ωB97M-V//ωB97X-D3(BJ) run on the gas-phase reaction Mo(CO)5 + C6H5OH → MoH(OC6H5)(CO)5, second reactant: a molecular model of a phenolic hydroxyl; surface modeled: an oxidised carbon mask, or a resist finished: transmission coefficient κ (Eckart tunneling, highest TS, 100 °C) = 2.5, transmission coefficient κ (Eckart tunneling, highest TS, 200 °C) = 1.7, transmission coefficient κ (Eckart tunneling, highest TS, 300 °C) = 1.5, transmission coefficient κ (Eckart tunneling, highest TS, 400 °C) = 1.3
optB88-vdW//rev-vdW-DF2 run on the reaction cyclo[C(CH2CH3)(O)CHCHCHCHCH]* → cyclo[C(CH2CH3)(O)CHCCHCHCH]* + H* on Ru(0001) (remark: not checked against measurements) finished: reaction energy with each species adsorbed separately = 0.38 eV
r2SCAN+rVV10 run on PhEt adsorbed on hydroxylated α-Al2O3(0001), with 15.3 bridging OH per nm², coverage 0.73 per nm², intact (remark: not checked against measurements) finished: ΔE_ads (negative means binding) = -0.68 eV
HSE06//r2SCAN+rVV10 run on initially bare monoclinic ZrO2(-111), after replacing 6.8 O per nm² by 2 F each, reaction O(surface) + F2(g) → 2 F(surface) + 1/2 O2(g), 1.33 nm² cell (remark: not checked against measurements) finished: mean energy of reaction for building up this coverage from zero = -4.83 eV
rev-vdW-DF2 run on reaction HCl* → Cl* + H* on Al/Ni-terminated NiAl(110) precovered with 8.5 O per nm², 0.94 nm² cell (remark: this method missed its lab check on clean surfaces' barriers; the barrier may be too high, as the path starts above the reactants' lowest state; the surface itself rearranges; the layer rearranges into a higher form than its reference, and a lower one may exist) finished: activation barrier relative to the adsorbed reactant = 0.72 eV, Ea,app (from the gas-phase reactant) = 0.45 eV, coverage-induced shift of the transition-state energy from its clean-surface value, both relative to the gas phase = 0.54 eV
DFT (PBEsol) run on AuAl (P21/m), antisite disorder, long-range order parameter 0.00, where 1 is ordered and 0 random (remark: the perfect host distorts too; the lattice partly rebuilt itself on relaxing; a cell changed shape, which a film might not allow; not fully relaxed) finished: smallest nearest-neighbour separation between aluminum atoms = 2.60 Å, closest Al···Au contact = 2.44 Å, smallest nearest-neighbour separation between gold atoms = 2.71 Å
RPBE run on As substituting for Si at the coincidence interface of B20 CoSi(001) with Ta-terminated WC-type TaN(0001), one solute atom per 1.54 nm², matched at 8:21 surface cells, rotated by 0°, TaN strained by -0.5% and -1.5% (remark: the same calculation in r2SCAN missed its lab check; an idealized interface, with no sites tried inside the TaN; the interface was relaxed in a higher electronic state; the host has moments that may be an artifact; the conductor would break within itself first) finished: Rice-Wang strengthening energy per solute atom (positive = strengthening, negative = embrittling), solute remaining on the CoSi surface = -0.99 eV
scalar-relativistic LDA run on isolated Cl⁰–Bi⁰ atom pair, lowest electronic state found, relative to the separate atoms (remark: not checked against measurements) finished: interatomic potential at 0.7 Å = 687.7 eV, interatomic potential at 0.8 Å = 419.7 eV, interatomic potential at 0.9 Å = 265.4 eV
PBEsol on r2SCAN geometries run on cubic Mo (Im-3m), Pd replacing Mo at the coherent twin interface with (112) twin plane (remark: not checked against measurements) finished: ΔE_seg (site adjacent to the fault plane, nearest position, negative = segregation favored) = -0.442 eV, segregation energy at the lowest-energy site near the fault (negative = bound) = -0.529 eV
one-shot HSE06 on r2SCAN+rVV10 orbitals and geometries run on substrate-free film of 12 cation planes cut parallel to (100) from a halite-type MgO crystal (Fm-3m), bare (remark: not checked against measurements; the k-mesh can miss a band edge) finished: electron affinity E_vac − EC (bulk EC, avg. of both faces) = -0.38 eV
r2SCAN+rVV10//rev-vdW-DF2 run on SiOH on W(110) (remark: the same calculation in rev-vdW-DF2 missed its lab check) finished: formation energy referenced to gas-phase H₂O, SiH₄ and H₂ = -2.70 eV
harmonic transition-state theory on optB88-vdW//rev-vdW-DF2 run on cyclo[C(CHCH)CCHCHCH]* + O* → cyclo[C(CCH)CCHCHCH]* + OH* on Rh(211) (remark: the same calculation in rev-vdW-DF2 missed its lab check on barriers) finished: log10 of the forward rate coefficient in s⁻¹ per surface site at 200 °C, for unit coverages of the reactants = -0.2, log10 of the forward rate coefficient in s⁻¹ per surface site at 300 °C, for unit coverages of the reactants = 2.2, log10 of the forward rate coefficient in s⁻¹ per surface site at 400 °C, for unit coverages of the reactants = 3.9, log10 of the reverse rate constant in s⁻¹ at 300 °C, per site at unit coverages = -0.5
hybrid DFT (HSE06) run on orthorhombic RuSiTi (Ima2), r2SCAN structure, axes c < a < b finished: ballistic conductance per unit area across the (001) plane = 0.134 ×10¹⁵ S/m², ballistic conductance per unit area across the (100) plane = 0.250 ×10¹⁵ S/m², ballistic conductance per unit area across the (010) plane = 0.0986 ×10¹⁵ S/m², ballistic conductance per unit area across the (110) plane = 0.231 ×10¹⁵ S/m², ballistic conductance per unit area across the (101) plane = 0.203 ×10¹⁵ S/m², ballistic conductance per unit area across the (011) plane = 0.135 ×10¹⁵ S/m²
LAK on r2SCAN geometries run on InGaZnO₄ in a low-density amorphous state at 4.75 g/cm³, O atom (bonded to 2 In and 1 Zn; to 3 In and 1 Zn without the defect; 3.51 Å from the defect) at an O vacancy (charge 0; the missing O was bonded to 2 In and 1 Zn; nearest metals In at 1.8 Å, Zn at 2.2 Å, In at 2.5 Å, Ga at 3.3 Å and In at 3.6 Å) (remark: such values missed their lab check; a learned potential made the glass; includes a lasting rearrangement of the glass) finished: nuclear quadrupole coupling constant C_Q of ¹⁷O = 3.47 MHz
PBE0-D3(BJ)//ωB97X-D3(BJ) run on gaseous FeBr2(CO)2⁻, quartet, anion of: dibromodicarbonyliron finished: E_elec(S = 1/2) − E_elec(S = 3/2) = 0.42 eV
HSE06 on r2SCAN geometries run on 4H-SiC (P63mc) doped with phosphorus to 1.0×10²¹ cm⁻³ (2.08% of the silicon sites), periodic array of neutral dopants, site beside 4 C (quasi-cubic), at the undoped r2SCAN lattice, site symmetry 3m, no spin-orbit coupling (remark: not checked against measurements; another form is close in energy, and other methods may prefer it) finished: doping-induced valence band edge shift (aligned at the host cores) = -0.034 eV, fraction of spectral weight preserved at the valence band edge = 99 %, atom-projected weight of P at the valence band edge EV = 0.5 %, shift of the conduction band minimum on doping, referenced to the host atomic cores = -0.061 eV, CBM spectral weight = 99 %, projection of the CBM state onto P = 3.1 %
DD-PBE0 run on N-for-O substitution in amorphous In-Ga oxide with 2 In to every 1 Ga, at an O site originally bonded to In at 2.12 Å, In at 2.15 Å, In at 2.24 Å, In at 2.26 Å, Fermi level at the conduction band minimum, against ½N2 and ½O2 (remark: a learned potential made the glass; not checked against measurements, and a related check on crystals missed; one site in one model) finished: charged-state formation energy (q = +1) = 4.87 eV, charged-state formation energy (q = -1) = 3.50 eV
B3LYP-D4/C-PCM run on first transition state in the aqueous cleavage of the Si-O bond of Si(OH)3-OB(OH)2 (a cluster model of borosilicate glass) by HF, 3 further explicit waters, etchant at 1 mol/L, associative path; at this point: Si-F forms finished: Si(central)–O(leaving) bond length = 1.635 Å, magnitude of the imaginary frequency ν‡ = 199 cm^-1, length of the forming Si–F bond = 2.295 Å, angle between the incoming and leaving groups at the reaction center = 86 deg
hybrid DFT (HSE06) run on 3C-SiC (F-43m), vacancy of C next to a vacancy of C, 3C polytype, charge +1, spin 1/2, about Cs symmetry, nucleus: C with 4 Si at 1.87 to 1.90 Å, 1.87 Å from the atom with the most spin, mean of 2 alike, the higher in isotropic coupling's size of 2 such finished: A_iso(¹³C) = 26.8 MHz, dipolar part of the ¹³C hyperfine interaction, (A∥ − A_iso)/2 = 5.69 MHz, atomic spin population (Voronoi partitioning) = 0.057 electrons, integrated s spin density inside the atomic PAW sphere = 0.005 electrons, spin-up minus spin-down p occupation in the atom's PAW sphere = 0.029 electrons
harmonic transition-state theory on r2SCAN+rVV10//rev-vdW-DF2 run on the reaction CH3NCH2* → CH3NCH* + H* on Al-terminated θ-CuAl2(001) (remark: the same calculation in rev-vdW-DF2 missed its lab check on barriers) finished: decadic logarithm of the forward rate coefficient in s⁻¹ at 200 °C = 0.8, decadic logarithm of the forward rate coefficient in s⁻¹ at 300 °C = 3.1, decadic logarithm of the forward rate coefficient in s⁻¹ at 400 °C = 4.7, log10 of the reverse rate constant in s⁻¹ at 300 °C, per site at unit coverages = 9.2, log10 of the reactive sticking coefficient at 300 °C = 0.0
HSE06-D3(BJ)//r2SCAN+rVV10 run on NH₂/NH-terminated amorphous Si₃N₄ (4.3 NH₂/nm², 4.3 NH/nm²), Mo(CO)6 adsorbed on a full inhibitor layer of benzotriazole (bound by benzotriazole + NH2* → C6H4N3* + NH3; 3.4 per nm²), less one molecule per cell,, 1.16 nm² cell (remark: not checked against measurements; one patch of a glass that a learned potential made; the slab has a lower form) finished: non-dissociative adsorption energy (negative if bound) = -0.75 eV
ωB97M-V//ωB97X-D3(BJ) run on gaseous Ru(CO)3(PF3), name: tricarbonyl(trifluorophosphine)ruthenium finished: excess-electron MO fraction outside the free atoms' occupied AO shells (optimized anion) = 8 %, r.m.s. radius of the attached electron's orbital in the geometry-optimised anion = 2.1 Å
rev-vdW-DF2 run on loss of one H atom from adsorbed CHCHO to the Cu(111) surface, leaving CHCO* and H* finished: dTS(C-H), breaking bond = 1.49 Å, magnitude of the TS imaginary frequency with the slab atoms held fixed = 697 cm^-1, net Bader charge of the adsorbate at the transition state = -0.66 e, ZPE difference between transition state and initial state = -0.18 eV
LAK + Boltzmann transport with a constant mean free path run on Ba2N (R-3m), r2SCAN structure (remark: the same calculation in r2SCAN missed its lab check; without dispersion, so weakly bound layers or chains may lie too far apart; so anisotropic that a polycrystal's value can lie far from the mean) finished: normal Hall coefficient at 295 K (low field along a, negative for n-type conduction) = -11.1 ×10⁻¹⁰ m³/C, low-field ordinary Hall coefficient RH at 295 K for B ∥ c = -5.54 ×10⁻¹⁰ m³/C, ordinary RH at 295 K (low-field limit, directional average, negative if electron-like) = -9.24 ×10⁻¹⁰ m³/C